DFT results

Within r²SCAN, an O atom (bonded to 2 In and 1 Zn; 3.06 Å from the defect) at an O vacancy (charge +2; the missing O was bonded to 1 In, 1 Ga and 1 Zn; nearest metals Ga at 2.2 Å, In at 2.3 Å, Zn at 2.3 Å, Zn at 2.7 Å and Zn at 3.2 Å) in amorphous InGaZnO4 (cooled at 3 K/ps) (remark: not checked against measurements; a learned potential made the glass; without the cell's charged background, about 0.2 eV higher per unit of positive charge; with the core hole its sign may differ) is found to have an O 1s XPS binding energy shift (initial-state approximation) referenced to the mean of all O sites in the defect-free film of -0.17 eV and an initial-state ΔBE(O 1s) vs. the same atom without the defect of 0.31 eV. Within HSE06 ΔSCF on r²SCAN+rVV10 geometries, a C atom (in a molecule with no bond to the surface; bonded to 2 H and 2 C; one of 2 alike) of intact adsorbed BuSH on hydroxylated α-cristobalite SiO₂(101) (single silanols, 4.9 OH/nm²) (0.61 nm⁻² coverage) (remark: not checked against measurements) is found to have a core-level C 1s binding-energy shift (relative to C bonded to 2 H and 2 C in gaseous BuSH, 1.52 and 1.53 Å from its heavy neighbours) of -0.47 eV.